formula  system  theory  remark  intensity-weighted average harmonic wavenumber [cm⁻¹]
bare α-quartz SiO2(0001) reconstructed with surface Si-O-Si bridges  band of the N-C stretch of CH2 bonded to C and N (mixed with the N-C stretch of CH3 bonded to N; the highest in wavenumber of 3 such; 3 modes per cell) at the reacting site after the step Hf(NEtMe)4 → Hf(NEtMe)3* + NEtMe*, slab model with a cell area of 1.4 nm²  r2SCAN+rVV10  such values missed their lab check in r2SCAN+rVV10; the product may have lower forms  1185